DFT results

trigonal Sn2GeSi5 (space group #156), (0001) biaxial strain, ε = -1.6% | GFN1-xTB (tight binding) | E_strained − E_unstrained 5.216 meV per atom | average in-plane stress (tensile positive) -2.027 GPa
cubic Nb-Ni compound NbNi3 (space group #221) | HSE06 | calculated electronic band gap 0.0 eV
rhombohedral indium gallium phosphide (InGa5P6) (space group #146) | SCAN | volume per atom 21 Å^3/atom
monoclinic PbSi3C3Sn (space group #6) | LDA | calculated electronic band gap 0.0 eV
trigonal HfSnS3Te (space group #156) | r2SCAN+D3(BJ) | lowest optical phonon frequency at Γ (imaginary shown as negative) 17.88 cm-1
AlBiO4 (space group Cmmm) | PBEsol (remark: doubtful: the gap is so narrow that the bands may be crossed or inverted) | calculated direct band gap 0.362 eV
monoclinic Ag-Pd-Ni compound Ag2Pd2Ni (space group #10) | PBEsol | magnetic moment per atom 0.1 Bohr magnetons per atom
HfTiSe2Te2 (space group P2/m), +2% uniaxial strain along [010] | rVV10 | volume per atom 27 Å^3/atom
tetragonal tantalum titanium vanadium nitride (Ta2TiVN4) (space group #99) | MACE-MPA-0 (machine-learned potential) | volume per atom 10 Å^3/atom
tetragonal beryllium cadmium lead phosphide (BeCdPb2P4) (space group #82) | PBEsol | G_Hill 31.55 GPa | Young's modulus (Voigt–Reuss–Hill average) 81.11 GPa | elastic constant C11 88.82 GPa | elastic constant C12 49.64 GPa | elastic constant C13 48.82 GPa | elastic constant C33 95.23 GPa
trigonal magnesium beryllium cadmium telluride (Mg2BeCd3Te6) (space group #156) | PET-OMat-S (machine-learned potential) | G_Hill 13.32 GPa | Young's modulus (Voigt–Reuss–Hill average) 35.63 GPa | elastic constant C11 54.42 GPa | elastic constant C12 27.44 GPa | elastic constant C13 24.61 GPa | elastic constant C33 67.78 GPa
trigonal Pt3Se4Te2 (space group #156), uniaxial strain ∥ [11-20]: +0.8% | r2SCAN+D3(BJ) | lattice parameter along the a axis 3.851 Å | unit cell dimension c 15.28 Å | crystallographic density D_x 9.735 g/cm³ | average distance from each atom to its closest neighbor 2.572 Å | minimum first-shell coordination distance d_min of Se 2.539 Å | maximum distance from Se to its first-shell neighbors 2.573 Å
TaGe2 (space group P6222), at 20 GPa | HSE06 | lowest optical phonon frequency at Γ (imaginary shown as negative) 77.73 cm-1
Ti2CSi MAX phase | r2SCAN | formation energy from the elements -0.9 eV atom⁻¹
tetragonal Au-Ag-Al compound Au2Ag2Al (space group #139) | r2SCAN | out-of-plane (c-axis) ρλ product 12.88 10⁻¹⁶ Ω m²
rhombohedral TiSi3C4 (space group #160), at a pressure of 8 GPa | r2SCAN | lattice parameter along the a axis 3.090 Å | unit cell dimension c 30.82 Å | crystallographic density D_x 3.522 g/cm³ | average distance from each atom to its closest neighbor 1.882 Å | minimum first-shell coordination distance d_min of Ti 1.962 Å | maximum distance from Ti to its first-shell neighbors 2.052 Å
orthorhombic Ti-Cu-Ru-Zn compound Ti6CuRu2Zn3 (space group #65) | r2SCAN | crystallographic density D_x 6.996 g/cm³ | average distance from each atom to its closest neighbor 2.653 Å | lattice parameter along the a axis 4.358 Å | cell length b 13.08 Å | unit cell dimension c 6.240 Å | average bond length from Ru to its 8 closest atoms 2.645 Å
Ba2OBrI (space group C2/m) | r2SCAN | volume per atom 39 Å^3/atom
monoclinic Ba2Bi2O2Se3 (space group #12) | HLE16 (remark: doubtful) | average electron effective mass 0.51 mₑ
rhombohedral MgGa2GeO6 (space group #146) | DD-r2SCANH | calculated electronic band gap 6.4 eV
rhombohedral potassium silver antimonide (K3Ag3Sb2) (space group #166) | PET-MAD-S 1.6 (machine-learned potential) | G_Hill 9.31 GPa | Young's modulus (Voigt–Reuss–Hill average) 24.11 GPa | elastic constant C11 32.54 GPa | elastic constant C12 10.96 GPa | elastic constant C13 12.72 GPa | elastic constant C33 39.54 GPa
Sc4TeSe5 (space group C2) | AM05 (remark: doubtful) | average electron effective mass 1.21 mₑ
hexagonal calcium strontium chloride (Ca2SrCl6) (space group #189), lattice fixed to that of Ca2SrBr6 | r2SCAN (remark: without LO-TO splitting) | ω_max(Γ) 188 cm-1
tetragonal W-Pt-Cu compound WPt2Cu (space group #123) | PBEsol | formation energy from the elements -0.3 eV atom⁻¹